Calculated properties

With PBEsol, we obtain for Cr₅NiTe₈ (No. 10) a mean atomic volume of 22.0 Å3/atom.
Calculations on Fe₃Ir (No. 123) with PBEsol+SOC yield a total magnetic moment per atom of 2.17 Bohr magnetons per atom.
With LDA, we obtain for Ta₃W₃Mo₂ (No. 35) an electronic DOS in a window of about ±0.2 eV centered on the Fermi energy of 0.560 states/eV per atom.
Experimentally, Si (Fd-3m) has a shear modulus of 67 GPa (polycrystal, 298 K). Experimentally, Si (phase not stated) has a Young's modulus of 160 GPa (polycrystal, microscale structure). Calculations on 4H-Si (P63/mmc) with GFN1-xTB (tight binding) yield a G_H of 45.52 GPa, a modulus of elasticity (Hill average) of 115.6 GPa, a C11 of 150.2 GPa, a C12 of 55.88 GPa, a C13 of 43.34 GPa and a C33 of 166.4 GPa.
With HSE06+D3, we obtain for H3Se2 (P1) (at 1 GPa) a mean atomic volume of 16.6 Å3/atom.
Calculations on FeRuZn6 (Cmcm) (+1.5% shear strain between [010] and [001]) with PBEsol yield an electronic DOS in a window of about ±0.4 eV centered on the Fermi energy of 0.360 states/eV per atom, a highest spin moment of any atom of 2.059 μ_B, an energy relative to the unstrained structure of 0.800 meV per atom and a shearing stress (τ) of 1.313 GPa.
With MACE-MPA-0 (machine-learned potential), we obtain for Li₂ReSe₃ (No. 167) an E_form of -0.53 eV per atom.
Calculations on Sr₂Pb₃O₈ (No. 12) with PBEsol yield an effective mass of electrons of 0.35 mₑ.
Calculations on Co₇Pb (No. 139) with r²SCAN (remark: doubtful) yield a mean atomic volume of 12.5 Å3/atom.
Calculations on SrScAlSe₄ (No. 125) with r²SCAN (remark: doubtful) yield an effective mass of electrons of 1.46 mₑ.
Calculations on ReCoIn (No. 107) with LDA (remark: without LO-TO splitting) yield a maximum zone-center phonon frequency (no LO-TO splitting) of 269 cm^-1.
Calculations on LuSiO (No. 166) with HSE06 yield a mean atomic volume of 16.4 Å3/atom.
Calculations on CaSc₂FeO₆ (No. 148) with HSEsol yield a total magnetic moment per atom of 0.20 Bohr magnetons per atom.
Calculations on LiMgCoPb (No. 216) with LDA+SOC yield an electronic DOS in a window of about ±0.2 eV centered on the Fermi energy of 0.710 states/eV per atom.
Calculations on Co₅CuIn₆ (No. 65) with HISS yield a calculated electronic band gap of 0.00 eV.
Calculations on TlVF₈ (No. 38) (+2% axial strain along [001] at fixed cross-section) with G0W0+BSE yield a ground-state direct-exciton binding energy of 2.362 eV and an optical gap (lowest bright exciton) of 3.531 eV.